A sheet of Nb3ReSe8 was studied in GGA-PBEsol, where its lattice parameter a equals 3.362 Å, its unit-cell edge length b equals 11.65 Å and its out-of-plane distance between the outermost atoms equals 3.375 Å.
Zr substituting for Hf in Hf4SiP [P4/mcc] (1 in 16) was studied in r²SCAN, where its lattice parameter a equals 6.449 Å, its lattice parameter c equals 5.225 Å, its average bond length at the dopant site (15 nearest neighbors) equals 3.146 Å and its ΔV_atom/V_atom equals 0.295 %.
Ca2Zn3Al [Cm] was studied in r²SCAN, where its lattice parameter a equals 10.52 Å, its unit-cell edge length b equals 4.492 Å, its lattice parameter c equals 7.334 Å and its conventional unit-cell parameter β equals 132.9 deg.
Ga6P2As3Sb [Pm] was studied in r²SCAN, where its lattice parameter a equals 6.954 Å, its unit-cell edge length b equals 4.012 Å and its lattice parameter c equals 9.808 Å.
A Bi dopant on a Se site (Bi_Se) in NbW3S6Se2 [Imm2] (substitution level 1/4) was studied in r²SCAN+D3(BJ), where its lattice parameter a equals 3.232 Å, its unit-cell edge length b equals 25.37 Å, its lattice parameter c equals 5.620 Å, its average bond length at the dopant site (3 nearest neighbors) equals 2.923 Å and its ΔV_atom/V_atom equals 1.637 %.
GeS2 [I-42d] was studied in r²SCAN, where its lattice parameter a equals 5.660 Å and its lattice parameter c equals 9.032 Å. As measured, GeS2 (I-42d) has a = 5.48, c = 9.14 Å (II).
A Pb dopant on an Al site (Pb_Al) in A15 Nb3Al (substitution level 1/8) was studied in r²SCAN, where its lattice parameter a equals 5.205 Å, its average bond length at the dopant site (12 nearest neighbors) equals 2.995 Å and its ΔV_atom/V_atom equals 1.314 %.
Within r²SCAN, a Bi dopant on a Ta site (Bi_Ta) in TiTaW6 [P4/mmm] (substitution level 1/4) is found to have a lattice parameter a of 4.514 Å, a lattice parameter c of 6.372 Å, an average bond length at the dopant site (8 nearest neighbors) of 2.831 Å and a ΔV_atom/V_atom of 1.246 %.
Within r²SCAN+rVV10, I substituting for S (site 2 of 2) in ZrPt2S2Te4 [P3m1] (1 in 8) is found to have a lattice parameter a of 3.873 Å, a lattice parameter c of 17.46 Å, an average bond length at the dopant site (3 nearest neighbors) of 2.796 Å and a ΔV_atom/V_atom of 3.700 %.
As substituting for Si (site 3 of 7) in Sn5Si7 [Pmm2] (1 in 14) was studied in r²SCAN, where its lattice parameter a equals 4.184 Å, its unit-cell edge length b equals 4.208 Å, its lattice parameter c equals 17.69 Å, its average bond length at the dopant site (4 nearest neighbors) equals 2.586 Å and its ΔV_atom/V_atom equals 0.656 %.
Within r²SCAN, Bi substituting for Ba (site 3 of 3) in Ba4Ta2O9 [P63/m] (1 in 8) is found to have a lattice parameter a of 6.088 Å, a lattice parameter c of 16.56 Å, an average bond length at the dopant site (6 nearest neighbors) of 2.675 Å and a ΔV_atom/V_atom of -0.167 %.
Co substituting for Zn in chalcopyrite ZnSnAs2 [I-42d] (1 in 10) was studied in r²SCAN, where its lattice parameter a equals 5.852 Å, its lattice parameter c equals 11.75 Å, its average bond length at the dopant site (4 nearest neighbors) equals 2.391 Å and its ΔV_atom/V_atom equals -0.465 %.
LaPd2Sn2 [C2/m] was studied in r²SCAN, where its lattice parameter a equals 6.469 Å, its unit-cell edge length b equals 6.823 Å, its lattice parameter c equals 6.003 Å, its crystallographic density D_x equals 8.462 g/cm^3, its mean nearest-neighbour (NN) spacing equals 2.788 Å and its conventional unit-cell parameter β equals 119.2 deg.
An Au dopant on a Ni site (Au_Ni) (next to 4 Co, 2 Fe, 2 Mn and 4 Ni) in MnFeCo2Ni4 [P-4m2] (substitution level 1/16) was studied in r²SCAN, where its lattice parameter a equals 3.573 Å, its lattice parameter c equals 7.095 Å, its average bond length at the dopant site (12 nearest neighbors) equals 2.588 Å and its ΔV_atom/V_atom equals 2.350 %.
A Tl dopant on a Hg site (Tl_Hg) (site 4 of 5) in MgHg5SeTe5 [Cm] (10% Tl substitution) was studied in r²SCAN, where its lattice parameter a equals 19.99 Å, its unit-cell edge length b equals 4.624 Å, its lattice parameter c equals 9.254 Å, its average bond length at the dopant site (4 nearest neighbors) equals 2.991 Å and its ΔV_atom/V_atom equals 1.868 %.
LaCoGa6 [P4/mmm] was studied in r²SCAN, where its lattice parameter a equals 4.223 Å and its lattice parameter c equals 8.027 Å.